First-principles data

Formula & Case & Method & Remark & Change in adsorption energy relative to the clean surface (positive = weaker binding) [eV] \\
\hline
CH3OH on Cp-precovered Mo(321) (2.4 Cp/nm²) & 1.67 nm² cell & rev-vdW-DF2 & this method missed its lab check on clean surfaces; the layer has a lower arrangement that the search missed; the clean surface's cell may differ in width & 0.40 \\